First-principles data

r²SCAN predicts that an O atom (bonded to 3 In and 1 Zn; 3.40 Å from the defect) at an O vacancy holding two H (charge +2; as one H on metal and a hydroxyl; the missing O was bonded to 1 In, 1 Ga and 2 Zn; nearest metals Ga at 1.9 Å, Zn at 2.1 Å, Zn at 2.5 Å, In at 2.6 Å and Ga at 3.5 Å) in amorphous InGaZnO<sub>4</sub> cooled from the melt at 3 K/ps (remark: not checked against measurements; a learned potential made the glass; includes a lasting rearrangement of the glass; without the cell's charged background, about 0.2 eV higher per unit of positive charge; with the core hole its sign may differ) has an initial-state O 1s binding-energy shift (relative to its element's mean in the defect-free film) of 0.20 eV and an initial-state O 1s binding-energy shift (relative to the same atom without the defect) of 0.37 eV. r²SCAN predicts that an O atom (bonded to 2 In and 1 Zn; 2.73 Å from the defect) at an O vacancy holding one H (charge +1; as H on metal; the missing O was bonded to 2 In and 2 Zn; nearest metals Zn at 2.0 Å, In at 2.1 Å, In at 2.4 Å, Zn at 2.6 Å and Zn at 3.1 Å) in amorphous multicomponent oxide with In, Ga and Zn cations in a mole ratio of 3:1:1 (remark: not checked against measurements; a learned potential made the glass; without the cell's charged background, about 0.2 eV higher per unit of positive charge; with the core hole its sign may differ) has an initial-state O 1s binding-energy shift (relative to its element's mean in the defect-free film) of -0.43 eV and an initial-state O 1s binding-energy shift (relative to the same atom without the defect) of 0.10 eV. r²SCAN gives an O atom (bonded to 3 In and 1 Zn; 2.82 Å from the defect) at an O vacancy holding two H (charge 0; as two H on metals; the missing O was bonded to 1 In, 1 Ga and 2 Zn; nearest metals In at 1.9 Å, Ga at 2.0 Å, Zn at 2.1 Å, Zn at 2.2 Å and Zn at 3.6 Å) in amorphous multicomponent oxide with In, Ga and Zn cations in a mole ratio of 2:1:1 (remark: not checked against measurements; a learned potential made the glass; with the core hole its sign may differ) an initial-state O 1s binding-energy shift (relative to its element's mean in the defect-free film) of -0.04 eV and an initial-state O 1s binding-energy shift (relative to the same atom without the defect) of -0.12 eV. r²SCAN gives an O atom (bonded to 3 Ga; 3.85 Å from the defect) at interstitial H (charge +1; as a hydroxyl; nearest metals Ga at 2.5 Å, In at 2.6 Å, Zn at 2.7 Å, Ga at 2.9 Å and Ga at 3.3 Å) in amorphous multicomponent oxide with In, Ga and Zn cations in a mole ratio of 1:3:2 (remark: not checked against measurements; a learned potential made the glass; without the cell's charged background, about 0.2 eV higher per unit of positive charge; with the core hole its sign may differ) an initial-state O 1s binding-energy shift (relative to its element's mean in the defect-free film) of 0.32 eV and an initial-state O 1s binding-energy shift (relative to the same atom without the defect) of -0.01 eV. r²SCAN gives an O atom (bonded to 1 In and 2 Ga; 2.85 Å from the defect) at an O vacancy (charge +2; the missing O was bonded to 1 In and 2 Ga; nearest metals In at 1.9 Å, Ga at 2.0 Å, Ga at 2.1 Å, In at 3.3 Å and In at 3.4 Å) in amorphous In-Ga oxide (In:Ga = 1:2) (remark: not checked against measurements; a learned potential made the glass; includes a lasting rearrangement of the glass; without the cell's charged background, about 0.2 eV higher per unit of positive charge; with the core hole its sign may differ) an initial-state O 1s binding-energy shift (relative to its element's mean in the defect-free film) of -0.56 eV and an initial-state O 1s binding-energy shift (relative to the same atom without the defect) of 0.22 eV. r²SCAN predicts that an O atom (neighbours Ga at 1.87 Å (which has 4 O), Zn at 1.97 Å (4 O), In at 2.13 Å (5 O)) in amorphous In-Ga-Zn oxide (In:Ga:Zn = 3:1:2) (defect-free, quenched sample 5) (remark: not checked against measurements; a learned potential made the glass) has an initial-state O 1s binding-energy shift (relative to its element's mean in the defect-free film) of -0.15 eV. r²SCAN predicts that an O atom (bonded to 3 In; 2.46 Å from the defect) at interstitial H (charge +1; as a hydroxyl; nearest metals In at 2.6 Å, In at 2.6 Å, In at 2.7 Å, In at 3.1 Å and In at 3.3 Å) in non-crystalline In<sub>2</sub>O<sub>3</sub> (remark: not checked against measurements; a learned potential made the glass; without the cell's charged background, about 0.2 eV higher per unit of positive charge; with the core hole its sign may differ) has an initial-state O 1s binding-energy shift (relative to its element's mean in the defect-free film) of -0.57 eV and an initial-state O 1s binding-energy shift (relative to the same atom without the defect) of 0.03 eV. r²SCAN predicts that an O atom (neighbours Ga at 1.92 Å (which has 4 O), Ga at 1.99 Å (5 O), Ga at 2.02 Å (5 O); 2.51 Å from the defect) at interstitial H (charge -1; as H on metal; nearest metals Ga at 1.7 Å, Ga at 1.8 Å, Ga at 2.6 Å, Ga at 3.2 Å and Ga at 3.4 Å) in non-crystalline Ga<sub>2</sub>O<sub>3</sub> (remark: not checked against measurements; a learned potential made the glass; usually not the lowest form at this charge; without the cell's charged background, about 0.2 eV higher per unit of positive charge; with the core hole its sign may differ) has an initial-state O 1s binding-energy shift (relative to its element's mean in the defect-free film) of -1.10 eV and an initial-state O 1s binding-energy shift (relative to the same atom without the defect) of -0.47 eV. r²SCAN predicts that an O atom (bonded to 4 Zn; 3.81 Å from the defect) at interstitial H (charge +1; as a hydroxyl; nearest metals Zn at 2.3 Å, Zn at 2.4 Å, Zn at 2.4 Å, In at 2.5 Å and Zn at 2.6 Å) in amorphous In-Ga-Zn oxide (In:Ga:Zn = 1:1:4) (remark: not checked against measurements; a learned potential made the glass; includes a lasting rearrangement of the glass; without the cell's charged background, about 0.2 eV higher per unit of positive charge; with the core hole its sign may differ) has an initial-state O 1s binding-energy shift (relative to its element's mean in the defect-free film) of 0.29 eV and an initial-state O 1s binding-energy shift (relative to the same atom without the defect) of 0.05 eV. r²SCAN predicts that an O atom (bonded to 4 In; 2.46 Å from the defect) at an O vacancy holding two H (charge +2; as one H on metal and a hydroxyl; the missing O was bonded to 4 In; nearest metals In at 2.1 Å, In at 2.2 Å, In at 2.7 Å, In at 3.1 Å and In at 3.5 Å) in amorphous In-Zn oxide (In:Zn = 2:1) (remark: not checked against measurements; a learned potential made the glass; without the cell's charged background, about 0.2 eV higher per unit of positive charge; with the core hole its sign may differ) has an initial-state O 1s binding-energy shift (relative to its element's mean in the defect-free film) of 0.71 eV and an initial-state O 1s binding-energy shift (relative to the same atom without the defect) of 0.46 eV. r²SCAN predicts that an O atom (bonded to 3 In and 1 Ga; 2.97 Å from the defect) at an O vacancy holding two H (charge +2; as one H on metal and a hydroxyl; the missing O was bonded to 2 In, 1 Ga and 1 Zn; nearest metals In at 1.6 Å, Ga at 2.4 Å, In at 2.5 Å, Zn at 2.8 Å and In at 3.7 Å) in amorphous multicomponent oxide with In, Ga and Zn cations in a mole ratio of 4:1:1 (remark: not checked against measurements; a learned potential made the glass; without the cell's charged background, about 0.2 eV higher per unit of positive charge; with the core hole its sign may differ) has an initial-state O 1s binding-energy shift (relative to its element's mean in the defect-free film) of -0.04 eV and an initial-state O 1s binding-energy shift (relative to the same atom without the defect) of 0.07 eV. r²SCAN gives an O atom (bonded to 2 In and 1 Ga; 2.92 Å from the defect) at an O vacancy holding one H (charge +1; as H on metal; the missing O was bonded to 3 In; nearest metals In at 1.8 Å, In at 2.2 Å, In at 2.3 Å, In at 3.2 Å and In at 3.6 Å) in amorphous multicomponent oxide with In, Ga and Zn cations in a mole ratio of 10:1:1 (remark: not checked against measurements; a learned potential made the glass; without the cell's charged background, about 0.2 eV higher per unit of positive charge; with the core hole its sign may differ) an initial-state O 1s binding-energy shift (relative to its element's mean in the defect-free film) of 0.12 eV and an initial-state O 1s binding-energy shift (relative to the same atom without the defect) of 0.21 eV. r²SCAN predicts that an O atom (bonded to 4 Zn; 3.51 Å from the defect) at an O vacancy holding one H (charge +1; as H on metal; the missing O was bonded to 4 Zn; nearest metals Zn at 1.7 Å, Zn at 2.1 Å, Zn at 2.8 Å, Zn at 3.2 Å and Zn at 3.6 Å) in a-GaZnO (Ga:Zn = 1:5) (remark: not checked against measurements; a learned potential made the glass; includes a lasting rearrangement of the glass; without the cell's charged background, about 0.2 eV higher per unit of positive charge; with the core hole its sign may differ) has an initial-state O 1s binding-energy shift (relative to its element's mean in the defect-free film) of -0.16 eV and an initial-state O 1s binding-energy shift (relative to the same atom without the defect) of -0.17 eV. r²SCAN predicts that an O atom (bonded to 4 Zn; 3.04 Å from the defect) at an O vacancy holding two H (charge +2; as one H on metal and a hydroxyl; the missing O was bonded to 1 In, 1 Ga and 2 Zn; nearest metals Ga at 1.9 Å, Zn at 2.0 Å, Zn at 2.2 Å, In at 3.1 Å and Ga at 3.5 Å) in amorphous multicomponent oxide with In, Ga and Zn cations in a mole ratio of 1:3:6 (remark: not checked against measurements; a learned potential made the glass; without the cell's charged background, about 0.2 eV higher per unit of positive charge; with the core hole its sign may differ) has an initial-state O 1s binding-energy shift (relative to its element's mean in the defect-free film) of 0.17 eV and an initial-state O 1s binding-energy shift (relative to the same atom without the defect) of 0.20 eV. r²SCAN gives an O atom (bonded to 2 In and 1 Ga; 2.70 Å from the defect) at an O vacancy (charge 0; the missing O was bonded to 2 In and 1 Ga; nearest metals Ga at 1.6 Å, In at 1.8 Å, In at 1.9 Å, In at 3.1 Å and Ga at 3.3 Å) in amorphous multicomponent oxide with In, Ga and Zn cations in a mole ratio of 4:2:3 (remark: not checked against measurements; a learned potential made the glass; with the core hole its sign may differ) an initial-state O 1s binding-energy shift (relative to its element's mean in the defect-free film) of -0.32 eV and an initial-state O 1s binding-energy shift (relative to the same atom without the defect) of 0.18 eV. r²SCAN gives an O atom (bonded to 2 In and 1 Ga; 3.91 Å from the defect) at interstitial H (charge -1; as H on metal; nearest metals In at 1.8 Å, In at 2.0 Å, Ga at 3.3 Å, Ga at 3.4 Å and Ga at 3.5 Å) in a-InGaO (In:Ga = 3:1) (remark: not checked against measurements; a learned potential made the glass; usually not the lowest form at this charge; includes a lasting rearrangement of the glass; without the cell's charged background, about 0.2 eV higher per unit of positive charge; with the core hole its sign may differ) an initial-state O 1s binding-energy shift (relative to its element's mean in the defect-free film) of -0.31 eV and an initial-state O 1s binding-energy shift (relative to the same atom without the defect) of -0.02 eV. r²SCAN gives an O atom (bonded to 3 Zn; to 4 Zn without the defect; 2.88 Å from the defect) at interstitial H (charge +1; as a hydroxyl; nearest metals Zn at 2.3 Å, Zn at 2.4 Å, Ga at 2.5 Å, Zn at 2.5 Å and Zn at 2.6 Å) in amorphous Ga-Zn oxide (Ga:Zn = 1:2) (remark: not checked against measurements; a learned potential made the glass; without the cell's charged background, about 0.2 eV higher per unit of positive charge; with the core hole its sign may differ) an initial-state O 1s binding-energy shift (relative to its element's mean in the defect-free film) of -0.54 eV and an initial-state O 1s binding-energy shift (relative to the same atom without the defect) of -0.19 eV. r²SCAN gives an O atom (bonded to 2 In and 1 Ga; 2.94 Å from the defect) at an O vacancy (charge +2; the missing O was bonded to 2 In, 1 Ga and 1 Zn; nearest metals Zn at 2.5 Å, In at 2.8 Å, Ga at 2.8 Å, In at 3.3 Å and In at 3.5 Å) in amorphous multicomponent oxide with In, Ga and Zn cations in a mole ratio of 3:2:1 (remark: not checked against measurements; a learned potential made the glass; includes a lasting rearrangement of the glass; without the cell's charged background, about 0.2 eV higher per unit of positive charge; with the core hole its sign may differ) an initial-state O 1s binding-energy shift (relative to its element's mean in the defect-free film) of -0.28 eV and an initial-state O 1s binding-energy shift (relative to the same atom without the defect) of 0.06 eV. r²SCAN predicts that an O atom (bonded to 1 In and 3 Zn; 2.52 Å from the defect) at an O vacancy (charge 0; the missing O was bonded to 1 In and 3 Zn; nearest metals Zn at 1.7 Å, Zn at 1.8 Å, Zn at 2.1 Å, In at 2.2 Å and Zn at 2.9 Å) in a-InZnO (In:Zn = 1:5) (remark: not checked against measurements; a learned potential made the glass; it may ionize in a larger cell; with the core hole its sign may differ) has an initial-state O 1s binding-energy shift (relative to its element's mean in the defect-free film) of 0.08 eV and an initial-state O 1s binding-energy shift (relative to the same atom without the defect) of 0.38 eV.